{"formula": "PdPtGe(100) slab", "sg": "P4/nmm, no. 129", "case": "t_film = 9.6 Å", "xc": "GGA-PBEsol", "remark": "doubtful", "near-Fermi-level density of states (DOS, window half-width ≈ 0.2 eV) [states/eV per atom]": 0.385}
{"formula": "Nd2CN2O2", "sg": "P-3m1, no. 164", "xc": "v2-sregTM", "maximum atom-resolved spin moment [Bohr magnetons]": 2.760}
{"formula": "RuIr(110) slab", "sg": "I4_1/amd, no. 141", "case": "t_film = 8.1 Å", "xc": "r2SCAN meta-GGA", "nearest-neighbor distance averaged over all atoms [Å]": 2.580, "slab thickness between the outermost nuclei [Å]": 6.501, "smallest interatomic separation [Å]": 2.548}
{"formula": "PbSbO2I", "case": "film, in (110) orientation,, film thickness ~11 Å, plane indexed on the ordered lattice", "xc": "r2SCAN meta-GGA", "E_vac − E_VBM [eV]": 6.08}
{"formula": "Co2PdNi4(11-20) slab", "sg": "R3m, no. 160", "case": "t_film = 6.3 Å", "xc": "GGA-PBEsol", "work function Φ [eV]": 4.63}
{"formula": "NbS2", "sg": "R3m, no. 160", "case": "two-dimensional crystal, number of layers: 4", "xc": "r²SCAN+D3(BJ)", "nearest-neighbor distance averaged over all atoms [Å]": 2.472, "geometric thickness (center to center of the outermost atoms) [Å]": 20.76, "average spacing between neighboring layers [Å]": 5.899}
{"formula": "Tl2CS3", "sg": "C2/c", "xc": "mBEEF", "remark": "doubtful: it includes the strain energy of another functional's geometry", "heat of formation [eV/atom]": -0.14, "measured": "Tl2CS3 (phase not stated): formation enthalpy -87.9 kJ/mol (298 K)"}
{"formula": "Nb3W(0001) slab", "sg": "R-3m, no. 166", "case": "t_film = 5.6 Å", "xc": "DFT-LDA", "remark": "doubtful: it includes the strain energy of another functional's geometry", "surface formation energy [J/m2]": 2.95}
{"formula": "Ga3N2P(100) slab", "sg": "C2, no. 5", "case": "t_film = 5.1 Å", "xc": "GGA-PBEsol", "electron affinity (EA) [eV]": 4.48}
{"formula": "CaNb2Ir2", "sg": "I4/mmm, no. 139", "case": "Pd substituting for Ir (PdIr), 1 in every 10 substituted", "xc": "HISS", "near-Fermi-level density of states (DOS, window half-width ≈ 0.4 eV) [states/eV per atom]": 0.403}
{"formula": "wolframite-type ScTaO4(110) slab", "case": "t_film = 3.7 Å", "xc": "HSE06 hybrid DFT", "theoretical Eg^dir [eV]": 5.409}
{"formula": "MoBr3", "sg": "Pmmn, no. 59", "case": "neutral interstitial Cu (Cu_{i}), supercell of 32 atoms, under bromine-rich conditions", "xc": "r²SCAN+rVV10", "remark": "doubtful: it includes the strain energy of another functional's geometry", "formation enthalpy [eV]": 1.77}
{"formula": "YSc3In2N6", "sg": "Pm, no. 6", "case": "Pb substituting for In (PbIn) (site 2 of 2), 1 in every 4 substituted", "xc": "r2SCAN meta-GGA", "a-axis lattice constant [Å]": 5.679, "lattice parameter b [Å]": 3.307, "unit-cell parameter c [Å]": 8.070, "average distance from the impurity site to the 6 nearest atoms [Å]": 2.406, "change in average atomic volume [%]": 2.373}
{"formula": "Fe7Ga3", "sg": "P-1, no. 2", "case": "Cd substituting for Ga (CdGa) (next to 12 Fe), 1 in every 9 substituted", "xc": "HSE06 hybrid DFT", "near-Fermi-level density of states (DOS, window half-width ≈ 0.4 eV) [states/eV per atom]": 0.372, "spin polarization P close to the Fermi level [%]": -36.09, "net magnetic moment of the simulation cell (spin only) [Bohr magnetons]": 56.76, "maximum atom-resolved spin moment [Bohr magnetons]": 2.937}
{"formula": "MgAu2F8", "sg": "P21/c", "case": "Ag substituting for Mg, 1 in 4", "xc": "GGA-PBEsol", "net magnetic moment of the simulation cell (spin only) [Bohr magnetons]": 1, "maximum atom-resolved spin moment [Bohr magnetons]": 0.468}
{"formula": "Cd4FeOTe3Se", "sg": "P1, no. 1", "xc": "PBEsol+DMFT", "largest paramagnetic-state d-shell local moment at long times [Bohr magnetons]": 3.233, "largest instantaneous d-shell moment m_inst [Bohr magnetons]": 3.300}
{"formula": "FeCo4Pt", "sg": "P6/mmm", "case": "(10-10) surface, 6.9 Å film", "xc": "GGA-PBEsol", "net magnetization [μB per atom]": 1.70}
{"formula": "Sc2NiAl4Si2", "case": "film, in (001) orientation,, about 9 Å thick, orientation given in the ordered crystal's axes, with lutetium in place of the outermost scandium", "xc": "HSE06 hybrid DFT", "theoretical Eg [eV]": 0.00}
{"formula": "BaSr4Ca", "sg": "P4/mmm, no. 123", "xc": "GGA-PBEsol", "near-Fermi-level density of states (DOS, window half-width ≈ 0.2 eV) [states/eV per atom]": 1.216}
{"formula": "Rb3IrO4", "sg": "I4/mmm, no. 139", "case": "Cl substituting for O (ClO), 25% Cl-doped", "xc": "TM", "net magnetic moment of the simulation cell (spin only) [Bohr magnetons]": 1, "maximum atom-resolved spin moment [Bohr magnetons]": 0.543}
{"formula": "CsRu2As2", "sg": "I4/mmm, no. 139", "xc": "SevenNet-l3i5 (machine-learned potential)", "heat of formation [eV/atom]": -0.41}
{"formula": "Mo3RuCo2Si3(11-20) slab", "sg": "P3m1, no. 156", "case": "t_film = 7.9 Å", "xc": "r2SCAN meta-GGA", "surface formation energy [J/m2]": 2.27}
{"formula": "NbMoS3Se", "sg": "P1", "case": "Cl substituting for Se, 1 in 6", "xc": "rVV10", "near-Fermi-level density of states (DOS, window half-width ≈ 0.4 eV) [states/eV per atom]": 0.519}
{"formula": "baddeleyite-type TaNO", "case": "Re substituting for Ta (ReTa), 1 in every 8 substituted", "xc": "TASK", "net magnetic moment of the simulation cell (spin only) [Bohr magnetons]": 1.996, "maximum atom-resolved spin moment [Bohr magnetons]": 1.721}
{"formula": "Mg5PtZn4", "sg": "P4/mmm", "xc": "r2SCAN meta-GGA", "remark": "doubtful: the k-mesh, or the interpolation on it, may be too coarse", "a-axis lattice constant [Å]": 3.271, "unit-cell parameter c [Å]": 15.82}
{"formula": "BaMnCoP2", "sg": "I-4m2", "xc": "r2SCAN meta-GGA", "average volume per atom [Å³/atom]": 17.9}
{"formula": "LiCN(010) slab", "sg": "Pnma, no. 62", "case": "t_film = 9.1 Å", "xc": "r2SCAN meta-GGA", "E_vac − E_VBM [eV]": 8.01}
{"formula": "LaZnSi", "sg": "P6_3/mmc, no. 194", "case": "In substituting for Si (InSi), 1 in every 12 substituted", "xc": "r2SCAN meta-GGA", "substitutional energy [eV]": 0.90}
{"formula": "Zr3Fe2Cu(110) slab", "sg": "P4/mmm, no. 123", "case": "t_film = 8.8 Å", "xc": "r2SCAN meta-GGA", "work function Φ [eV]": 3.98}
{"formula": "RhMoO5", "sg": "Pmma, no. 51", "xc": "r2SCAN meta-GGA", "heat of formation [eV/atom]": -1.39}
{"formula": "MgCdZn4O6", "sg": "C2/m, no. 12", "xc": "GGA-PBEsol", "lowest ω_opt(Γ) (< 0 if imaginary) [1/cm]": 87.66}
{"formula": "InGaAlSb3", "sg": "Pm", "xc": "HSE06 hybrid DFT", "theoretical widest DOS gap near the Fermi level EF [eV]": 0.824, "theoretical electronic gap between occupied and empty levels [eV]": 0.824}